First-principles data

Formula; Space group; Case; Method; Result
AlHfNiZn; P63mc; -; AM05; density of states within about 0.2 eV of the Fermi level 0.344 states/eV per atom
PPt3Sr; I4mm; at the lattice parameters of CaPt3P; DFT-PBEsol; "density of states within about 0.2 eV of the Fermi level 0.577 states/eV per atom; Drude plasma energy (mean over directions) 3.940 eV; Drude plasma energy (in the basal plane) 3.381 eV; Drude plasma energy (along c) 4.869 eV; resistivity times mean free path, ρλ (mean over directions) 12.82 10⁻¹⁶ Ω m²; resistivity times mean free path, ρλ (in the basal plane) 18.41 10⁻¹⁶ Ω m²"
S4Te2Ti3; P3m1; -; HSE06+D3(BJ); "density of states within about 0.2 eV of the Fermi level 0.244 states/eV per atom; shear modulus (Hill average) 33.50 GPa; Young's modulus (Hill average) 80.93 GPa; elastic constant C11 126.8 GPa; elastic constant C12 27.58 GPa; elastic constant C13 15.95 GPa"
Hf3Se2; I4/mmm; +1.5% axial strain in the [110] direction; HSE06+D3(BJ); "density of states within about 0.2 eV of the Fermi level 0.265 states/eV per atom; energy relative to the unstrained cell 4.240 meV/atom; uniaxial stress, positive in tension 4.462 GPa"
GaNi4Y; Cmmm; at the lattice parameters of YNi4Si; rSCAN; density of states within about 0.2 eV of the Fermi level 0.491 states/eV per atom
MoPt2-type Pt2W; -; (001) in-plane biaxial strain of +3%, no out-of-plane cell relaxation; PBEsol+SOC; "density of states within about 0.2 eV of the Fermi level 0.601 states/eV per atom; mean Fermi velocity 4.903 10⁵ m/s"
Al4RuTi; Amm2; -; DFT (LDA); density of states within about 0.2 eV of the Fermi level 0.444 states/eV per atom
Bi4La3Y; Cmmm; -; DFT-r2SCAN; density of states within about 0.2 eV of the Fermi level 0.088 states/eV per atom
AlAs2Ga3N2; Cm; -; DFT (LDA); density of states within about 0.2 eV of the Fermi level 0.068 states/eV per atom
Nb3Ru; Pm-3n; -; mBEEF; density of states within about 0.2 eV of the Fermi level 0.675 states/eV per atom
InNi4Y; F-43m; -; DFT-r2SCAN; "density of states within about 0.2 eV of the Fermi level 0.678 states/eV per atom; Drude plasma energy (mean over directions) 3.221 eV; resistivity times mean free path, ρλ (mean over directions) 14.04 10⁻¹⁶ Ω m²"
Ta2Ti; I4/mmm; at the lattice parameters of TiV2; DFT-PBEsol; "density of states within about 0.2 eV of the Fermi level 1.482 states/eV per atom; mean Fermi velocity 4.287 10⁵ m/s; Drude plasma energy (mean over directions) 8.619 eV; Drude plasma energy (in the basal plane) 9.087 eV; Drude plasma energy (along c) 7.596 eV; resistivity times mean free path, ρλ (mean over directions) 3.599 10⁻¹⁶ Ω m²"
AlGaScZn2; Imm2; at the lattice parameters of LaZn2GaAl; PBEsol+SOC; density of states within about 0.2 eV of the Fermi level 0.312 states/eV per atom
CuHf2V3; R-3m; -; DFT-HSE06; density of states within about 0.2 eV of the Fermi level 0.817 states/eV per atom
GeNi; P4/nmm; -4.5% biaxial strain parallel to (110); HISS; "density of states within about 0.2 eV of the Fermi level 0.219 states/eV per atom; mean Fermi velocity 8.241 10⁵ m/s; energy relative to the unstrained cell 77.02 meV/atom; mean in-plane stress, positive in tension -24.50 GPa"
Cu5TeY; P4/mmm; -; DFT-PBEsol; "density of states within about 0.2 eV of the Fermi level 0.465 states/eV per atom; elastic constant C11 91.63 GPa; elastic constant C12 86.25 GPa; elastic constant C13 79.30 GPa; elastic constant C33 136.7 GPa; elastic constant C44 -10.57 GPa"
Ga4LuTi2; I4/mmm; +2.4% axial strain in the [001] direction; vdW-DF-cx; density of states within about 0.2 eV of the Fermi level 0.848 states/eV per atom
AsInSSn; R3m; -; AM05; "density of states within about 0.2 eV of the Fermi level 0.153 states/eV per atom; mean Fermi velocity 4.565 10⁵ m/s"
Co2PtTi; P4/mmm; (001) in-plane biaxial strain of -2.25%, no out-of-plane cell relaxation; WC; "density of states within about 0.2 eV of the Fermi level 0.921 states/eV per atom; mean Fermi velocity 2.436 10⁵ m/s; spin polarisation near the Fermi level -54.19 %; largest spin moment on one atom 1.029 μB"
SnTe4Ti; P3m1; -; TM; density of states within about 0.2 eV of the Fermi level 0.479 states/eV per atom
GaNi2Ti3; P4/mmm; at the lattice parameters of Sc3Ni2Ga; DFT-PBEsol; "density of states within about 0.2 eV of the Fermi level 1.469 states/eV per atom; spin polarisation near the Fermi level 7.65 %; largest spin moment on one atom 0.248 μB; Drude plasma energy (mean over directions) 3.360 eV; Drude plasma energy (in the basal plane) 3.550 eV; Drude plasma energy (along c) 2.946 eV"
B2 AlRu; Pm-3m; strained +3% in shear between [001] and [110]; DFT-PBEsol; "density of states within about 0.2 eV of the Fermi level 0.779 states/eV per atom; mean Fermi velocity 5.638 10⁵ m/s; energy relative to the unstrained cell 5.081 meV/atom; shear stress 4.136 GPa"
C2HfNbTa; Imm2; -2% biaxial strain parallel to (001); DFT (LDA); density of states within about 0.2 eV of the Fermi level 0.284 states/eV per atom
N2SnY; R-3m; -; MS-PBEl; "density of states within about 0.2 eV of the Fermi level 0.749 states/eV per atom; mean Fermi velocity 2.773 10⁵ m/s"